## trigonal Sc<sub>3</sub>Ir<sub>2</sub>Co (space group No. 164), (10-10) facet, 11.6 Å thick film
PBEsol results
magnetization M: 0.03 μ_B/atom

## trigonal EuAl<sub>2</sub>Ge<sub>2</sub> (space group No. 164), (11-20) facet, 8.4 Å thick film
HSE06 results
magnetization M: 1.40 μ_B/atom

## tetragonal MnPd<sub>8</sub> (space group No. 139), (110) facet, 11.6 Å thick film
WC results
magnetization M: 0.54 μ_B/atom

## monoclinic Ag<sub>2</sub>ZnCoTeO<sub>6</sub> (space group No. 5)
EV93 results
magnetization M: 0.27 μ_B/atom

## orthorhombic FeCo<sub>2</sub>Al<sub>8</sub> (space group No. 71), (001) facet, 10.6 Å thick film
PBEsol results
remark: not the ground state
magnetization M: 0.04 μ_B/atom

## tetragonal Mo<sub>4</sub>AlS<sub>8</sub> (space group No. 119), (001) facet, 14.5 Å thick film
HSE06 results
magnetization M: 0.08 μ_B/atom

## cubic Fe<sub>3</sub>W (space group No. 221)
HSE06 results
magnetization M: 0.99 μ_B/atom

## Sr4Ir2CoPt (space group Pm)
PBEsol results
magnetization M: 0.20 μ_B/atom

## tetragonal Fe<sub>4</sub>Pt (space group No. 87), (110) facet, 13.8 Å thick film
r2SCAN results
magnetization M: 2.46 μ_B/atom

## orthorhombic V<sub>2</sub>Ni<sub>3</sub> (space group No. 63), (100) facet, 12.6 Å thick film
r2SCAN results
magnetization M: 0.58 μ_B/atom

## tetragonal YbMn<sub>2</sub>Ge<sub>2</sub> (space group No. 139), (100) facet, 5.8 Å thick film
PBEsol results
magnetization M: 1.00 μ_B/atom

## SnNi2S3 (space group P-3m1)
HSE12s results
remark: doubtful: it relaxed to a cell whose proportions differ from the given one's by over 8%
magnetization M: 0.17 μ_B/atom

## tetragonal K<sub>3</sub>NiO<sub>2</sub> (space group No. 136)
PBEsol results
magnetization M: 0.17 μ_B/atom

## Fe4Pt3Pd2 (space group C2/m), (100) surface, 8.0 Å film
r2SCAN results
magnetization M: 1.69 μ_B/atom

## tetragonal ZrMnGe (space group No. 139)
r2SCAN results
magnetization M: 1.24 μ_B/atom

## cubic USn<sub>3</sub> (space group No. 221)
HSE06 results
remark: not the ground state; doubtful
magnetization M: 0.62 μ_B/atom

## orthorhombic UAu<sub>2</sub>Al<sub>2</sub> (space group No. 67)
r2SCAN results
remark: not the ground state
magnetization M: 0.58 μ_B/atom

## Fe<sub>4</sub>Zn<sub>3</sub>, (001)-oriented film, ≈10-Å-thick layer, film plane {100} in the underlying cubic frame, outermost Zn exchanged for Hg
SCAN+rVV10 results
magnetization M: 1.50 μ_B/atom

## HfIrCoIn (space group F-43m), (110) surface, 9.0 Å film
HSEsol results
magnetization M: 0.28 μ_B/atom

## tetragonal TiHg (space group No. 123), (110) facet, 12.7 Å thick film
PBEsol results
remark: doubtful
magnetization M: 0.13 μ_B/atom

## monoclinic FeBiSbF<sub>8</sub> (space group No. 8)
BEEF-vdW results
magnetization M: 0.36 μ_B/atom

## hexagonal Fe<sub>6</sub>Ge<sub>2</sub>P (space group No. 189)
PBEsol results
magnetization M: 1.27 μ_B/atom

## Ta2Fe3Co, (10-10) film, about 12 Å thick (on the ordered crystal's own axes), with Ru for the outermost Fe
LDA results
magnetization M: 0.46 μ_B/atom

## hexagonal NbCrSi (space group No. 189), (10-10) facet, 5.7 Å thick film
r2SCAN results
magnetization M: 0.56 μ_B/atom

## orthorhombic RuCoAl (space group No. 63), (001) facet, 6.4 Å thick film
PBEsol results
magnetization M: 0.70 μ_B/atom

## tetragonal BaGd<sub>2</sub>PdO<sub>5</sub> (space group No. 127), (101) facet, 6.5 Å thick film
HSE06 results
magnetization M: 1.56 μ_B/atom

## UBiTe (space group P4/nmm), (001) surface, 8.9 Å film
r2SCAN results
magnetization M: 0.93 μ_B/atom

## monoclinic Rh<sub>2</sub>CoRu<sub>5</sub>Ni<sub>4</sub> (space group No. 8)
r2SCAN+rVV10 results
magnetization M: 0.54 μ_B/atom

## tetragonal Ir<sub>4</sub>CoAl<sub>5</sub> (space group No. 123), (101) facet, 11.6 Å thick film
BEEF-vdW results
remark: doubtful: the cells may be in different spin or electronic states, so their differences needn't come from the stated change
magnetization M: 0.01 μ_B/atom

## triclinic MnFe<sub>5</sub>Pt<sub>2</sub>Ni<sub>8</sub> (space group No. 1)
HSE06 results
magnetization M: 1.61 μ_B/atom

## rhombohedral Mn<sub>2</sub>Bi<sub>3</sub> (space group No. 167), (10-11) facet, 8.5 Å thick film
HSE06 results
magnetization M: 1.65 μ_B/atom

## Ti3In2 (space group R-3m)
PBEsol results
magnetization M: 0.25 μ_B/atom